Calculated properties

We ran rev-vdW-DF2 on a single Ni dopant replacing a host atom 4.6 Å under the Pt(111) surface (remark: magnetic, but relaxed without spin) and found that its z(Ni) − z(top atoms of clean surface) is -4.61 Å, its displacement Δr of Ni from its nominal lattice site is 0.03 Å, its shortest d(Ni–Pt) is 2.73 Å, its net charge on nickel (Bader partitioning) is 0.40 e and its maximum displacement of the host atoms is 0.08 Å. When Ni in place of one W atom in the top plane of the W(100) surface is calculated with rev-vdW-DF2, the z(Ni) − z(top atoms of clean surface) is -0.23 Å, the displacement Δr of Ni from its nominal lattice site is 0.34 Å, the shortest d(Ni–W) is 2.57 Å, the net charge on nickel (Bader partitioning) is -0.39 e and the maximum displacement of the host atoms is 0.28 Å. When a single Ni_Si defect 4.5 Å beneath the Si-terminated IrSi(011) surface (shortest axis b, longest axis c) is calculated with rev-vdW-DF2, the z(Ni) − z(top atoms of clean surface) is -4.52 Å, the displacement Δr of Ni from its nominal lattice site is 0.26 Å, the shortest d(Ni–Si) is 2.43 Å, the shortest d(Ni–Ir) is 2.50 Å, the net charge on nickel (Bader partitioning) is 0.04 e and the maximum displacement of the host atoms is 0.32 Å. When one Ni-for-Si substitution 0.5 Å deep in tetragonal WSi$_2$(112) with Si termination is calculated with rev-vdW-DF2, the z(Ni) − z(top atoms of clean surface) is -0.38 Å, the displacement Δr of Ni from its nominal lattice site is 0.14 Å, the shortest d(Ni–Si) is 2.25 Å, the shortest d(Ni–W) is 2.70 Å, the net charge on nickel (Bader partitioning) is -0.43 e and the maximum displacement of the host atoms is 0.48 Å. When substitutional Ni at the Al site 4.1 Å below the Al/Co-terminated CoAl(110) surface is calculated with rev-vdW-DF2, the z(Ni) − z(top atoms of clean surface) is -4.13 Å, the displacement Δr of Ni from its nominal lattice site is 0.01 Å, the shortest d(Ni–Co) is 2.43 Å, the shortest d(Ni–Al) is 2.80 Å, the net charge on nickel (Bader partitioning) is -0.22 e and the maximum displacement of the host atoms is 0.04 Å. When Ni in place of one Al atom in the top plane of the Al/Rh-terminated RhAl(110) surface is calculated with rev-vdW-DF2, the z(Ni) − z(top atoms of clean surface) is -0.09 Å, the displacement Δr of Ni from its nominal lattice site is 0.09 Å, the shortest d(Ni–Rh) is 2.61 Å, the shortest d(Ni–Al) is 2.87 Å, the net charge on nickel (Bader partitioning) is 0.00 e and the maximum displacement of the host atoms is 0.13 Å. When Ni in place of one Si atom 4.1 Å below the Si-terminated NbSi2(10-12) surface is calculated with rev-vdW-DF2, the z(Ni) − z(top atoms of clean surface) is -4.06 Å, the displacement Δr of Ni from its nominal lattice site is 0.08 Å, the shortest d(Ni–Si) is 2.43 Å, the shortest d(Ni–Nb) is 2.64 Å, the net charge on nickel (Bader partitioning) is -0.44 e and the maximum displacement of the host atoms is 0.28 Å. We ran rev-vdW-DF2 on Ni in place of one Al atom in the top plane of the Al/Ni-terminated NiAl(110) surface and found that its z(Ni) − z(top atoms of clean surface) is -0.19 Å, its displacement Δr of Ni from its nominal lattice site is 0.19 Å, its distance from the Ni atom to its nearest Ni neighbor is 2.47 Å, its shortest d(Ni–Al) is 2.76 Å, its net charge on nickel (Bader partitioning) is -0.21 e and its maximum displacement of the host atoms is 0.12 Å. When a single Ni_Al defect 1.1 Å beneath the Al-terminated Al$_3$Ta(110) surface is calculated with rev-vdW-DF2, the z(Ni) − z(top atoms of clean surface) is -1.09 Å, the displacement Δr of Ni from its nominal lattice site is 0.04 Å, the shortest d(Ni–Al) is 2.60 Å, the shortest d(Ni–Ta) is 2.80 Å, the net charge on nickel (Bader partitioning) is -0.94 e and the maximum displacement of the host atoms is 0.17 Å. We ran rev-vdW-DF2 on Ni substituting for one Ti atom at a depth of 1.8 Å in Si-terminated C54 TiSi$_2$(111) (a < b < c setting) (remark: the clean surface is partly reconstructed) and found that its z(Ni) − z(top atoms of clean surface) is -2.28 Å, its displacement Δr of Ni from its nominal lattice site is 0.52 Å, its shortest d(Ni–Si) is 2.34 Å, its net charge on nickel (Bader partitioning) is -0.32 e and its maximum displacement of the host atoms is 0.27 Å. We ran rev-vdW-DF2 on the (110) face of copper with one nickel atom incorporated substitutionally in its first atomic layer and found that its z(Ni) − z(top atoms of clean surface) is -0.07 Å, its displacement Δr of Ni from its nominal lattice site is 0.07 Å, its shortest d(Ni–Cu) is 2.40 Å, its net charge on nickel (Bader partitioning) is -0.08 e and its maximum displacement of the host atoms is 0.03 Å. We ran rev-vdW-DF2 on substitutional Ni at the Ru site 4.2 Å below the Ru/Si-terminated (110) surface of CsCl-type RuSi and found that its z(Ni) − z(top atoms of clean surface) is -4.28 Å, its displacement Δr of Ni from its nominal lattice site is 0.04 Å, its shortest d(Ni–Si) is 2.51 Å, its shortest d(Ni–Ru) is 2.83 Å, its net charge on nickel (Bader partitioning) is -0.18 e and its maximum displacement of the host atoms is 0.11 Å. We ran rev-vdW-DF2 on a single Ni_Si defect 3.0 Å beneath the Si-terminated NiSi$_2$(111) surface and found that its z(Ni) − z(top atoms of clean surface) is -3.04 Å, its displacement Δr of Ni from its nominal lattice site is 0.01 Å, its distance from the Ni atom to its nearest Ni neighbor is 2.48 Å, its shortest d(Ni–Si) is 2.57 Å, its net charge on nickel (Bader partitioning) is -0.09 e and its maximum displacement of the host atoms is 0.21 Å. We ran rev-vdW-DF2 on substitutional Ni at the Co site 4.3 Å below the Co/Si-terminated CoSi(100) surface and found that its z(Ni) − z(top atoms of clean surface) is -4.35 Å, its displacement Δr of Ni from its nominal lattice site is 0.01 Å, its shortest d(Ni–Si) is 2.35 Å, its shortest d(Ni–Co) is 2.68 Å, its net charge on nickel (Bader partitioning) is -0.41 e and its maximum displacement of the host atoms is 0.03 Å. We ran rev-vdW-DF2 on nickel replacing one molybdenum atom 4.6 Å below the tetragonal MoSi$_2$(110) surface terminated by molybdenum and silicon and found that its z(Ni) − z(top atoms of clean surface) is -4.50 Å, its displacement Δr of Ni from its nominal lattice site is 0.06 Å, its shortest d(Ni–Si) is 2.58 Å, its net charge on nickel (Bader partitioning) is -0.18 e and its maximum displacement of the host atoms is 0.03 Å. When Ni in place of one Si atom 2.5 Å below the Ni/Si-terminated NiSi(111) surface (shortest axis b, longest axis c) is calculated with rev-vdW-DF2 (remark: a whole plane shifted sideways, so it may depend on the slab's size; metastable, as a structure with a displaced host atom lies lower), the z(Ni) − z(top atoms of clean surface) is -2.23 Å, the displacement Δr of Ni from its nominal lattice site is 0.26 Å, the shortest d(Ni–Si) is 2.41 Å, the distance from the Ni atom to its nearest Ni neighbor is 2.46 Å, the net charge on nickel (Bader partitioning) is -0.11 e and the maximum displacement of the host atoms is 0.70 Å. We ran rev-vdW-DF2 on nickel replacing one aluminum atom in the outermost layer of the (110) surface of IrAl terminated by aluminum and iridium and found that its z(Ni) − z(top atoms of clean surface) is -0.11 Å, its displacement Δr of Ni from its nominal lattice site is 0.11 Å, its shortest d(Ni–Ir) is 2.61 Å, its shortest d(Ni–Al) is 2.96 Å, its net charge on nickel (Bader partitioning) is 0.15 e and its maximum displacement of the host atoms is 0.06 Å. We ran rev-vdW-DF2 on one Ni atom filling a single Si vacancy 0.4 Å beneath the Sc-terminated (010) facet of ScSi (axes c < a < b) and found that its z(Ni) − z(top atoms of clean surface) is -0.56 Å, its displacement Δr of Ni from its nominal lattice site is 0.17 Å, its shortest d(Ni–Si) is 2.33 Å, its shortest d(Ni–Sc) is 2.65 Å, its net charge on nickel (Bader partitioning) is -1.56 e and its maximum displacement of the host atoms is 0.13 Å.